Compound  Space group  System  Method  Remark  Result
FeAl5  Pmma  (001) surface, 6.9 Å film  hybrid DFT (HSE06)  -  density of states within about 0.2 eV of the Fermi level 0.343 states/eV per atom
epsilon-Cu3Sn  Pmmn  (001) surface, 4.8 Å film  hybrid DFT (HSE06)  doubtful  density of states within about 0.2 eV of the Fermi level 0.241 states/eV per atom
Co8Ga  I4/mmm  (001) surface, 5.2 Å film  hybrid DFT (HSE06)  doubtful: the cells may be in different spin or electronic states, so their differences needn't come from the stated change  density of states within about 0.2 eV of the Fermi level 0.125 states/eV per atom; spin polarisation near the Fermi level 81.74 %; largest spin moment on one atom 2.186 μB
Au1 Ca1 La1 Pd1  F-43m  (110) surface, thickness t = 10.2 Å  DFT (r2SCAN)  -  density of states within about 0.2 eV of the Fermi level 0.780 states/eV per atom
titanium ditelluride (TiTe₂)  P6₃mc  two-dimensional crystal, N = 2 layers  TM  -  density of states within about 0.2 eV of the Fermi level 0.451 states/eV per atom
Heusler TaNi₂Al  -  (110) surface, thickness t = 12.6 Å  hybrid DFT (HSE06)  -  density of states within about 0.2 eV of the Fermi level 0.391 states/eV per atom
Al6 La2 Zn3  P-62m  (10-10) surface, thickness t = 20.1 Å  mBEEF  -  density of states within about 0.2 eV of the Fermi level 0.420 states/eV per atom
Ni4 Si1  I4/m  (110) surface, thickness t = 7.7 Å  r2SCAN+rVV10  -  density of states within about 0.2 eV of the Fermi level 1.201 states/eV per atom
Au1 Cu8 Ni2  -  (001)-oriented film, ~11 Å thick, indexed on the ordered crystal's axes, outermost Cu replaced by Pt  DFT (r2SCAN)  -  density of states within about 0.2 eV of the Fermi level 0.546 states/eV per atom
C5 Ta3 W2  Immm  (010) surface, thickness t = 8.8 Å  r2SCAN+SOC  -  density of states within about 0.2 eV of the Fermi level 0.343 states/eV per atom
Ag1 Au2 Ba1 Ga1  I-4m2  (100) surface, thickness t = 6.7 Å  DFT (PBEsol)  -  density of states within about 0.2 eV of the Fermi level 0.400 states/eV per atom
Ba1 Cu1 Se2  -  (001)-oriented film, thickness t ≈ 9 Å (ordered-cell indices)  hybrid DFT (HSE06)  -  density of states within about 0.2 eV of the Fermi level 0.191 states/eV per atom
Fe2 Pt3  Fdd2  (100) surface, thickness t = 9.2 Å  mBEEF  -  density of states within about 0.2 eV of the Fermi level 0.684 states/eV per atom; spin polarisation near the Fermi level -47.31 %; largest spin moment on one atom 3.385 μB
Co3 Nb2 Zn2  R-3m  -  hybrid DFT (HSE06)  -  density of states within about 0.2 eV of the Fermi level 0.361 states/eV per atom; spin polarisation near the Fermi level 2.36 %; largest spin moment on one atom 1.793 μB
Ti4Nb3  I4/mmm  (110) surface, 4.6 Å film  DFT (r2SCAN)  -  density of states within about 0.2 eV of the Fermi level 1.391 states/eV per atom
Mo1 N1 Ta1  R3m  (11-20) surface, thickness t = 7.4 Å  r2SCAN+SOC  -  density of states within about 0.2 eV of the Fermi level 0.563 states/eV per atom
Al5 Cu1  -  (110)-oriented film, slab thickness ca. 9 Å, Miller indices {111} referred to the underlying cubic lattice  DFT (PBEsol)  doubtful  density of states within about 0.2 eV of the Fermi level 0.456 states/eV per atom
In1 Sc1 Zr1  P6₃/mmc  (10-10) surface, thickness t = 8.6 Å  vdW-DF2  doubtful: the cells may differ in a second way, such as a distortion that only some of them made, so their differences needn't come from the stated change  density of states within about 0.2 eV of the Fermi level 1.271 states/eV per atom
Ba1 Ge1 P1 Rh2  I4mm  (100) surface, thickness t = 4.0 Å  hybrid DFT (HSE06)  doubtful  density of states within about 0.2 eV of the Fermi level 0.468 states/eV per atom
Ag6 Au5 Sn1  Immm  (001) surface, thickness t = 12.3 Å  DFT (PBEsol)  doubtful  density of states within about 0.2 eV of the Fermi level 0.251 states/eV per atom
Ca2 Rh1  I4/mcm  -  OFR2  -  density of states within about 0.2 eV of the Fermi level 0.576 states/eV per atom
Nb1 Ni2  -  (001)-oriented film, ~11 Å thick, indexed on the ordered crystal's axes, outermost Nb replaced by W  AM05  -  density of states within about 0.2 eV of the Fermi level 0.824 states/eV per atom
Ag2 Ge1 La1 Sn1  I4mm  -  MS-B86bl  -  density of states within about 0.2 eV of the Fermi level 0.239 states/eV per atom
Ge2 Ru2 Sr1  Fddd  (010) surface, thickness t = 7.8 Å  DFT (PBEsol)  -  density of states within about 0.2 eV of the Fermi level 0.698 states/eV per atom